r2SCAN run on Sb (0001) (space group R-3m), A7 structure, 19.4 Å slab, relaxed in the 1×1 cell, cut between atomic planes 2.37 Å apart finished: work function = 4.22 eV [experiment: Sb (rhombohedral, R-3m): work function = 4.55 eV]
r2SCAN run on Ir (space group Fm-3m), cleavage along a (111) plane doped with V at Ir sites, 1 V per 4 primitive in-plane unit cells (planar density 3.91 × 10¹⁴ cm⁻²), electrically neutral cell, cleaved between layers initially 2.22 Å apart, V on the relaxed fracture surface finished: work function (of the face with V) = 5.40 eV
r2SCAN run on MoSi2 (space group I4/mmm), cleavage along a (001) plane doped with S at Si sites, C11b structure, 2.44 S per nm² or 1 per 4 primitive cells of the plane, charge-neutral cell, cleaved between atomic planes 1.33 Å apart, Si-terminated on both sides, S at the relaxed surface after cleavage finished: work function (of the face with S) = 4.63 eV
PBEsol run on TiN (243) (space group Fm-3m), unreconstructed (111)-vicinal surface (N termination), PBEsol lowest-energy edge at midway μ, N least coordinated with 3 neighbours, 1 fewer N per period than bulk and terraces (remark: not checked against measurements) finished: work function = 5.09 eV [experiment: TiN (Fm-3m): work function = 4.5 eV (approximate value)]
LDA on rescaled PBEsol geometries run on Pt (401) (space group Fm-3m), unreconstructed (100) vicinal (remark: not checked against measurements) finished: work function = 5.87 eV [experiment: Pt (Fm-3m): work function = 5.3 eV (electrode metal)]
PBEsol run on Fe (space group Im-3m), cleavage along a (100) plane doped with P at Fe sites, 1 P per 4 primitive in-plane unit cells (planar density 3.22 × 10¹⁴ cm⁻²), electrically neutral cell, cleaved between layers initially 1.39 Å apart, P on the relaxed fracture surface finished: work function (of the face with P) = 3.88 eV
r2SCAN run on Rh (space group Fm-3m), cleavage through a sheet of interstitial H in the (111) plane, 31.98 H per nm² or 2 per primitive cell of the plane, neutral cell, cut between atomic planes 2.19 Å apart, with H on the relaxed surface after cleaving finished: work function (of the face with H) = 5.26 eV
r2SCAN run on Cu (space group Fm-3m), cleavage along a (111) plane doped with Bi at Cu sites, bismuth sheet of 18.09 atoms per nm², i.e. 1 per primitive 1×1 cell, uncharged cell, split between atomic planes separated by 2.06 Å, surface then relaxed with the bismuth on it finished: work function (of the face with Bi) = 3.36 eV